Formula; Space group; Functional; Result
BaSc2Se4O12(010) surface; P-1, no. 2; r2SCAN meta-GGA; valence band maximum below the vacuum level 6.38 eV
LuPr7Cs24O24; Cm, no. 8; r2SCAN0; formation energy per atom -1.96 eV per atom